Calculated properties

HSE06 (relaxed in HSE06) run on Cl on O's site in amorphous InGaZnO4 of low density (5.24 g/cm³), at an O site originally bonded to Ga at 1.82 Å, In at 2.15 Å, In at 2.19 Å, Fermi level at the conduction band minimum, against ½Cl2 and ½O2 (remark: a learned potential made the glass; not checked against measurements; one site in one model) finished: energy of formation for charge state +1 = 1.45 eV
dielectric-dependent range-separated hybrid r²SCAN run on Cl on S's site in free-standing monolayer WS2 (2H) under 2% biaxial compression (remark: such values missed their lab check) finished: transition level ε(+1/0) measured from the VBM = 1.82 eV, transition level ε(+1/0) measured down from the CBM = 1.30 eV, (+1/0) transition level referenced to vacuum = -4.54 eV, transition level ε(0/-1) measured from the VBM = 2.56 eV, transition level ε(0/-1) measured down from the CBM = 0.56 eV, (0/-1) transition level referenced to vacuum = -3.79 eV
r²SCAN+rVV10//rev-vdW-DF2 run on reaction Hf(N(CH3)2)(NH)* → Hf(N(CH3)2)* + NH* on Hf/N-terminated HfN(100) (remark: this method puts whole depositions too far uphill; the program warned about an electronic state) finished: ΔE of reaction with adsorbates at infinite separation = 2.25 eV
DFT (r2SCAN) run on CoSi2 (space group Fm-3m), interstitial Zn (remark: not checked against measurements) finished: formation energy relative to the most stable Zn site in the extreme Co-rich limit, where a native defect has zero formation energy = 0.79 eV, formation energy relative to the most stable Zn site in the extreme Si-rich limit, where a native defect has zero formation energy = 1.38 eV, formation energy above that of the most favorable Zn site, for chemical potentials at the middle of their allowed range = 0.91 eV
B2GP-PLYP-D3(BJ)//ωB97X-D3(BJ) run on gas-phase dissociative electron attachment e⁻ + MnMe(CO)3 → MnMe(CO)2⁻ + CO (remark: not checked against measurements; the double hybrid and the other functionals disagree; a ground state's spin is unsure) finished: thermochemical threshold at 0 K = 0.76 eV
LAK run on delta-Al3Pd2 (remark: not checked against measurements) finished: (ρ₀λ)_a, constant mean free path = 13.1 ×10⁻¹⁶ Ω m², (ρ₀λ)_c, constant mean free path = 20.1 ×10⁻¹⁶ Ω m², (ρ₀λ)_avg, average over transport directions, constant mean free path = 14.9 ×10⁻¹⁶ Ω m²
RPBE ΔSCF on r²SCAN+rVV10 geometries run on distorted, bare (100) slab of cubic TaN, surface Ta atom (bonded to 5 N, and to C of the adsorbate; 0.3 Å below the adsorbate-free surface's top heavy atom; one of 2 alike) beside intact adsorbed Mo(CO)6, coverage 0.65 per nm² (remark: its lab check passed, but had no case like this; the thin slab distorts; the surface is metastable, as it has a lower form; the slab is probably too thin, so it may be 0.4 eV off; its calibration, in a metal, may not carry over) finished: Ta 4f7/2 binding energy (referenced to the Fermi level, calibrated to one measured line) = 23.38 eV
r²SCAN+rVV10 run on clean Si(001)-2×1, with its top three layers of Ge, reaction Si2H6(g) → SiH3* + SiH3* (dissociative adsorption; the two halves go to the two atoms of one dimer) at whichever two nearby dimer atoms give the lowest path (bare Ge and bare Ge), 2.36 nm² cell (remark: not checked against measurements) finished: reactant adsorption energy (negative if bound) = -0.55 eV, reaction energy ΔE, separated reactants → product = -1.94 eV
r²SCAN+rVV10 run on HCl/InP(110) (6.1 molecules nm⁻² adsorbed on the clean surface), reaction HCl(g) → HCl(surface, split or whole), 1.47 nm² cell (remark: this method missed its lab check on metals; a rebuilt layer, which a real surface needn't reach) finished: average reaction energy from zero to this coverage = -1.32 eV, mean reaction energy between 4.1 nm⁻² and this coverage = -0.50 eV
rev-vdW-DF2 run on NiCp2 adsorbed on Ni/Si-terminated NiSi(111) precovered with 1.9 (Cp) per nm², 1.54 nm² cell (remark: this method missed its lab check on clean surfaces) finished: binding energy to the surface (negative if bound) = -1.48 eV, shift in adsorption energy vs. the clean surface (positive if weaker) = 0.42 eV
PBEsol ΔSCF on r²SCAN+rVV10 geometries run on bare (001) surface of monoclinic HfO2, surface Hf atom (bonded to 4 O, and to 2 O of the adsorbate; 0.8 Å below the adsorbate-free surface's top heavy atom) beside reacted acetylacetone (enol) (split into C5H7O2 (on Hf) and H (on O)), coverage 0.95 per nm² (remark: its lab check passed, but had no case like this; the surface is metastable, as it has a lower form; its calibration, in a metal, may not carry over; other products may be lower; less sure for a transition metal in a compound) finished: Hf 4f7/2 BE (vs. E_vac of the adsorbate-free surface, one-point calibration to experiment) = 21.76 eV
TASK run on an O vacancy near the interface of amorphous Al2O3 on amorphous InGa3Zn2O8, 0.7 Å into the amorphous Al2O3 from interface 1 (remark: one site in one model; one charge is only metastable; the same calculation in HSE06 missed its lab check) finished: +1/0 trap level above the valence band edge of amorphous InGa3Zn2O8 = 2.75 eV
CCSD(T)//ωB97X-D3(BJ) run on gaseous InMeCl, name: chloro(methyl)indium (remark: not checked against measurements) finished: first vertical ionization energy = 7.94 eV, adiabatic ionisation potential (AIP) = 6.96 eV, vertical electron affinity EA_v = 1.73 eV, electron affinity (adiabatic) = 2.17 eV, VDE (anion) = 2.42 eV
DFT (LDA) run on coherent rutile TiO2/GeO2 multilayer with periodic (001) stacking, 2 and 2 cation planes in turn, stress-free (remark: not checked against measurements) finished: total energy referenced to 0.5 rutile-phase TiO2 plus 0.5 rutile-phase GeO2 = 131.1 meV per formula unit
PBEsol on r²SCAN+rVV10 geometries run on Hf dopant on the Zr site at the 180° (100) domain wall in orthorhombic Pca2_1 ZrO2, with the tetragonal pattern reversed and the polar layers in register, charge 0, defect at (0, 0, 0) of the non-polar parent's cell, one defect per 51 Å² of wall, wall moving with oxygen crossing the cation plane (remark: not checked against measurements) finished: energy barrier for the DW to step through the point defect, easy direction of motion = 0.100 eV, activation energy of the single wall step that crosses the defect, taken in the harder direction = 0.117 eV, overall activation energy for the domain wall to cross the defect, easier direction = 0.127 eV, overall barrier to wall passage through the defect, higher-barrier direction = 0.130 eV, intrinsic domain-wall motion barrier (no defect) for the same wall area = 0.086 eV
DFT (r2SCAN) run on layered hexagonal (held flat) Al0.67Sc0.33N with Ca on 2.08% of the cation sites and Hf on 2.08% of the cation sites, stress-free, one quasi-random Al30Sc16HfCaN48 cell (remark: not checked against measurements) finished: a-axis lattice parameter = 3.458 Å, c-axis lattice parameter = 4.316 Å